Simulation summary

formula  functional  remark  result
Ir(001) on Cu2O(111) (cuprite structure)  r²SCAN+rVV10  this method failed a lab check: a work of adhesion's change between two substrates  interfacial work of separation 2.87 J m-2; interfacial work of adhesion (bounded above by 2γ of the metal) 2.87 J m-2; wetting angle θ 101 °
Fm-3m TiN(100) on P-4m2 InGaAs2(001) [zincblende (100)]  r²SCAN+rVV10  this method failed a lab check: work of separation  interfacial work of separation 1.05 J m-2
Ti$_{2}$O$_{3}$(0001)/Co$_{2}$Al$_{9}$(001)  r²SCAN+rVV10  -  interfacial work of separation 2.03 J m-2; shortest interatomic distance across the interface 1.92 Å; work function of Ti$_{2}$O$_{3}$ minus that of Co$_{2}$Al$_{9}$ -0.904 eV
Au(111)/ZrGeO$_{4}$(001)  r²SCAN+rVV10  this method failed a lab check: work of separation  interfacial work of separation 0.551 J m-2